DFT results

We ran r²SCAN on BeAs (beryllium arsenide) (#63) and found that its crystallographic density Dx is 4.26 g/cm3, its energy above the convex hull of competing phases is 3 meV per atom and its cohesive energy Ec is 3.53 eV atom⁻¹.
When SrBeGe (strontium beryllium germanide) (#194) is calculated with GGA-PBEsol, the logarithmic average phonon frequency ω_log is 19.9 meV and the electron–phonon coupling constant times mean square phonon energy is 242 meV².
When DyScOS2 (#129) is calculated with r2SCAN, from the elastic constants, the polycrystalline longitudinal sound velocity is 5.30 km s⁻¹, the polycrystalline transverse sound velocity is 2.85 km s⁻¹ and the Debye temperature θD calculated from elastic constants is 349 K.
When Ba2C6As (#164) is calculated with r2SCAN+rVV10, for the best-conducting or the mean polarisation, the lowest plasmon energy for the electric field along the most conductive direction or averaged over directions is 17.37 eV.
We ran linear response in PBEsol on intermetallic PdAg3 (#139) and found that its electron-phonon coupling strength is 0.09.
We ran GGA-PBEsol on stannous monofluorophosphate (SnPO3F) (#9) and found that its crystallographic density Dx is 3.39 g/cm3.
When BaSrHfZrO6 (#216) is calculated with HSE, the computed minimum direct band gap is 5.01 eV, the crystallographic density Dx is 6.83 g/cm3 and the energy above the convex hull of competing phases is 25 meV per atom.
We ran r²SCAN on pyrite-type PtSb2 (Pa-3) and found that its volume-normalized absorption cross-section of a small spherical particle in water, averaged over λ = 400–700 nm is 7.0 μm² per μm³.
When Li9Cu5Si5 (lithium copper silicide) (#82) (wavelength: 532, thickness: 10) is calculated with PBEsol, for the best-conducting or the mean polarisation, the lowest plasmon energy for the electric field along the most conductive direction or averaged over directions is 2.50 eV.
We ran r²SCAN on intermetallic Mg5InGa (#46) and found that its volume per atom is 22 Å3/atom.
When Nd8Ti9O24S6 (C2/m) is calculated with r²SCAN, the ΔHf is -3.2 eV atom⁻¹.
We ran r²SCAN on half-Heusler lithium zinc phosphide and found that its ΔHf is -0.7 eV atom⁻¹.